Bi2WO6 in Aea2, Bi and W on each other's sites, charge: 0 | r²SCAN | energy cost of swapping two nearby atoms 1.86 eV
Ca₂Rh₅B₄ in #69, boron–rhodium anti-site defect pair, charge: 0 | r²SCAN | energy cost of swapping two nearby atoms 2.45 eV
YIr₄B₄ in #86, boron–iridium anti-site defect pair, charge: 0 | r²SCAN | energy cost of swapping two nearby atoms 4.16 eV
InGa2As3 in Cc, Ga and In on each other's sites, charge: 0 | r2SCAN+rVV10 | energy cost of swapping two nearby atoms 0.05 eV
K2NiF4-type barium orthostannate, barium–tin anti-site defect pair, charge: 0 | r²SCAN | energy cost of swapping two nearby atoms 6.66 eV
Co5GaAl2B2 in P4/mbm, Al and Ga on each other's sites, charge: 0 | r²SCAN | energy cost of swapping two nearby atoms 0.62 eV
Ir₃Si₅ in #14, iridium–silicon anti-site defect pair, charge: 0 | r²SCAN | energy cost of swapping two nearby atoms 2.64 eV
UFe₂B₆ in #71, boron–iron anti-site defect pair, charge: 0 | r²SCAN | energy cost of swapping two nearby atoms 4.23 eV
PtTe in R-3m, Pt and Te on each other's sites, charge: 0 | r2SCAN+rVV10 | energy cost of swapping two nearby atoms 2.46 eV
TiW3 in P4/mmm, Ti and W on each other's sites, charge: 0 | r²SCAN | energy cost of swapping two nearby atoms -0.42 eV
Pd₅Ga₃ in #55, gallium–palladium anti-site defect pair, charge: 0 | r²SCAN | energy cost of swapping two nearby atoms 1.23 eV
Sr2Au3Ga5 in Ibam, Au and Ga on each other's sites, charge: 0 | r²SCAN | energy cost of swapping two nearby atoms 0.25 eV